When orthorhombic Ga2Al3As3Sb2 in Imm2 ((001) plane strained biaxially by -1.5%) is calculated with HSE06, the theoretical band gap is 1.44 eV.
We ran HSE06 on rhombohedral CdTlF6 in R-3 and found that its theoretical band gap is 0.00 eV.
We ran HSE06 on C11b Cr2Al ((110) plane strained biaxially by +0.8%) and found that its theoretical band gap is 0.00 eV.
When triclinic As4O7 in P-1 is calculated with PBEsol, the theoretical band gap is 2.46 eV.
We ran HSE06 on tetragonal AgCa2GaSe4 in I-42m and found that its theoretical band gap is 2.30 eV.
We ran LDA on tetragonal Si5C in I-4m2 and found that its theoretical band gap is 0.00 eV.
When orthorhombic Al5PAs4 in Imm2 is calculated with PBEsol, the theoretical band gap is 1.29 eV.
We ran HSE06 on tetragonal PdRhIn2 in P4/mmm and found that its theoretical band gap is 0.00 eV.
When rhombohedral Zn2TiSnO6 in R3 is calculated with PBEsol, the theoretical band gap is 2.55 eV.
When two-layer pseudowollastonite (monocalcium silicate) (+2.4% strain along the [001] axis, no transverse cell relaxation) is calculated with r2SCAN, the theoretical band gap is 5.35 eV.
We ran PBEsol on monoclinic Nb5VMo2 in C2 (ε_[100] = -3%, uniaxial) and found that its theoretical band gap is 0.00 eV.
When ScPd2Cu in P4/mmm is calculated with HSE06, the theoretical band gap is 0.00 eV.
When cubic Pt4AlGa3Ge4 in P-43m is calculated with PBEsol, the theoretical band gap is 0.00 eV.
When cubic ZrFe5 in F-43m (under an applied pressure of 5 GPa) is calculated with r²SCAN+rVV10, the theoretical band gap is 0.00 eV.
When cubic Si4C3Ge in P-43m (under an applied pressure of 1.5 GPa) is calculated with HSE06, the theoretical band gap is 0.00 eV.
When orthorhombic Pb2HfSnO6 in Imm2 is calculated with TASK, the theoretical band gap is 2.87 eV.